DFT results

We ran HSE06 on a neutral Nb antisite on the W site (Nb(W)) (next to 3 S and 3 Te) in Nb2W2STe7 in #156 (simulation box of 36 atoms) and found that its near-Fermi-level density of states (DOS, window half-width ≈ 0.4 eV) is 0.423 states/eV per atom.
We ran r²SCAN on a neutral Fe antisite on the Ge site (Fe(Ge)) in Ti6FeGe2 in #189 (simulation box of 27 atoms) (remark: doubtful: the cell isn't fully relaxed) and found that its near-Fermi-level density of states (DOS, window half-width ≈ 0.4 eV) is 1.026 states/eV per atom, its electron spin polarization in an energy window around E_F is 2.18 %, its total spin moment per cell is 3.31 μ_B and its highest spin moment of any atom is 2.814 μ_B.